We ran PBE0-D3(BJ)//ωB97X-D3(BJ) on the reactant complex of the gas-phase abstraction Ni(EtCp)2 + CH3 → Ni(cyclo[C(CH2CH2)CHCHCHCH])(EtCp) + CH4 (doublet) (remark: not checked against measurements) and found that its H − H(separated reactants) at 298 K is -37.6 kJ/mol.
When a C atom (in a molecule with no bond to the surface; bonded to 3 H and C; one of 2 alike) of intact adsorbed ZnEt2 on α-cristobalite SiO₂(101) surface with 2.4 OSi(CH3)3 and 2.4 OH groups per nm² (coverage 0.61 per nm²) is calculated with r2SCAN ΔSCF on r2SCAN+rVV10 geometries (remark: its lab check passed, but had no case like this; one of several forms of this termination), the C 1s core ionization energy (relative to the vacuum level of the surface with no adsorbate, calibrated using one experimental peak) is 288.99 eV.
We ran r2SCAN+rVV10 on the band of the symmetric C-H stretch of CH2 bonded to C and Zn (one mode per cell) at the reacting site after the step O-H* + ZnEt2 → O-ZnEt* + C2H6 on amorphous InGaZnO₄ surface carrying 6.9 × 10¹⁴ OH/cm² (1.2 nm² cell) (remark: one small patch, and a learned potential made the glass; noisy force constants; the product may have lower forms) and found that its k_∥ (Cartesian, interatomic, along the bond) is 29.5 eV/Å².
We ran PBEsol on rescaled r2SCAN geometries on an extra Cl atom in amorphous W36Si14N50 (in one cell, at the highest saddle of the easiest endless path, with nearby atoms N 2.33, W 2.34, N 2.48, W 2.77, W 2.88 Å away, without zero-point energy) (remark: not checked against measurements; a cell of the glass isn't fully settled; the settled glass's own saddles weren't calculated, which makes the barrier unsure; for H in metallic glasses such barriers are mostly above the measured ones; a learned potential made the glass) and found that its activation energy for permeation per atom relative to Cl₂ gas is 3.03 eV and its diffusivity activation energy (E_a) is 4.19 eV.
When the dissociation of adsorbed C₂H₅ into adsorbed C₂H₄ and H on Mo/Si-terminated tetragonal MoSi₂(110) is calculated with harmonic transition-state theory on RPBE//rev-vdW-DF2, the log10(k_1/s⁻¹), forward step, T = 200 °C is 5.6, the log10(k_1/s⁻¹), forward step, T = 300 °C is 6.9, the log10(k_1/s⁻¹), forward step, T = 400 °C is 7.7 and the log10 of the reverse rate coefficient in s⁻¹ per surface site at 300 °C, for unit coverages of the reacting species is 7.8.
When a surface Zr atom (bonded to 6 O, and to O of the adsorbate; 1.3 Å below the adsorbate-free surface's top heavy atom) beside intact adsorbed H2O2 on monoclinic ZrO₂(1̄11) hydroxylated to 4.5 bridged OH groups/nm² (coverage 0.75 per nm²) is calculated with r2SCAN ΔSCF on r2SCAN+rVV10 geometries (remark: its lab check passed, but had no case like this; its calibration, in a metal, may not carry over; at best metastable, as a reacted form is lower; a bond of the surface opens; less sure for a transition metal in a compound), the Zr 3d5/2 core ionization energy (relative to the vacuum level of the surface with no adsorbate, calibrated using one experimental peak) is 186.42 eV.
We ran LAK on r2SCAN geometries on a Ga atom (bonded to 4 O; 3.05 Å from the defect) at an O vacancy with one H 2.5 Å away (charge +1; as H on metal; the missing O was bonded to 3 Ga; the metals nearest to the vacant site are Ga at 1.8 Å, Ga at 2.2 Å, Ga at 2.3 Å, Zn at 2.8 Å and Ga at 3.1 Å) in a-In–Ga–Zn–O with cation ratio In:Ga:Zn = 1:4:1 (remark: such values missed their lab check; a learned potential made the glass) and found that its nuclear quadrupole coupling constant C_Q of ⁷¹Ga is -14.2 MHz.
We ran HSE06 ΔSCF on r2SCAN+rVV10 geometries on a C atom (bonded to 2 H, and to O and 2 Hf of the surface) of intact adsorbed CH2 on amorphous HfO2 with 6.7 OH per nm² (coverage 0.84 per nm²) (remark: its lab check passed, but had no case like this; one small patch, and a learned potential made the glass; at best metastable, as a reacted form is lower; a bond of the surface opens) and found that its C 1s core ionization energy (relative to the vacuum level of the surface with no adsorbate, calibrated using one experimental peak) is 288.98 eV.
We ran rev-vdW-DF2 on the reaction Mo((CH3)3CN)2Cl2* → Mo(CH3C(CH2)(CH3)N)((CH3)3CN)Cl2* + H* on Mo(110) precovered with 3.4 C2H5 per nm² (1.75 nm² cell) and found that its breaking C-H bond distance at the TS is 1.52 angstrom, its imaginary frequency of the transition state (magnitude, rigid slab) is 1038 1/cm, its net adsorbate charge at the transition state from Bader analysis is -2.42 e and its E_ZPE(TS) − E_ZPE(IS) is -0.17 eV.
We ran rev-vdW-DF2 on CH₃CH(CH₃)NC(CH₃)N on θ-CuAl₂(101), Al/Cu termination and found that its closest C(ads)–Al(surf) contact is 2.38 angstrom, its closest N(ads)–Al(surf) contact is 1.89 angstrom, its closest N(ads)–Cu(surf) contact is 2.10 angstrom, its r_max(C–C), adsorbate-internal bonds is 1.53 angstrom and its longest C-N bond length in the adsorbate is 1.46 angstrom.
When Zn2SnO4 (P4122) with Ge on 12.5% of the Sn sites (1.5×10²¹ cm⁻³) (periodic array of neutral dopants, at the undoped r2SCAN lattice, no spin-orbit coupling) is calculated with LAK on r2SCAN geometries (remark: not checked against measurements), the host-band free-carrier count per dopant is 0.00.
When interstitial H near the interface of amorphous Al2O3 on bixbyite In2O3(001) (0.9 Å into the bixbyite In2O3 from interface 1, bonded to 1 O at charge +1, bonded to 1 Al + 1 In at charge -1) is calculated with DFT-HSE06 (remark: one site in one model; its depth differs with its charge), the total spin magnetic moment (q = +1) is 0.00 μ_B, the length of the shortest bond formed by the H atom, with O, charge state +1 is 0.977 angstrom and the IAO-based partial atomic charge on H at total charge +1 is 0.41 e.